Formula; System; Functional; Remark; Result
Si-doped GaP (F-43m, 7.7×10²⁰ cm⁻³, 3.12% of Ga sites substituted); without spin-orbit coupling, periodic arrangement of neutral dopant atoms, undoped bulk r2SCAN cell dimensions; LAK on r2SCAN geometries; not checked against measurements; free electrons per dopant 1
MgZnO2:Al (space group Pmc2₁) with Al substituting 6.25% of Mg, [Al_Mg] = 1.3×10²¹ cm⁻³; ordered alloy, periodically repeated neutral dopants, lattice constants fixed at the undoped r2SCAN values, no SOC; LAK on r2SCAN geometries; not checked against measurements; free electrons per dopant 1
InN (space group P63mc) with 2.78% C occupancy of the In sites (8.9×10²⁰ C atoms per cm³); periodic charge-neutral dopants, lattice of the undoped crystal from r2SCAN, site point group m, no spin-orbit coupling; HSE06 on r2SCAN geometries; not checked against measurements; "free electrons per dopant 1; calculated undoped host band gap 0.660 eV"
phosphorus-doped R3m InGaZnO4 with a dopant concentration of 1.4×10²¹ cm⁻³ (11.1% of the gallium sites); layered Ga/Zn ordering, periodically repeated neutral impurities of C_s symmetry, r2SCAN lattice of the pure host crystal, spin-orbit coupling not included; r2SCAN; "not checked against measurements; another form is close in energy, and other methods may prefer it"; free electrons per dopant 2
Ge-doped BAs (F-43m, 5.7×10²⁰ cm⁻³, 1.56% of B sites substituted); without spin-orbit coupling, periodic arrangement of neutral dopant atoms, undoped bulk r2SCAN cell dimensions; r2SCAN; not checked against measurements; free electrons per dopant 1
anatase TiO2 (I41/amd) with Sb/(Sb+Ti) = 3.12% (9.1×10²⁰ cm⁻³); without spin-orbit coupling, periodic arrangement of neutral dopant atoms, undoped bulk r2SCAN cell dimensions; LAK on r2SCAN geometries; not checked against measurements; free electrons per dopant 1